Ag5CuSn2 (Pm) (+2% biaxial strain in the (001) plane) was studied in GGA-PBE, where its maximum first-shell Ag–neighbour separation r_max equals 3.130 Å.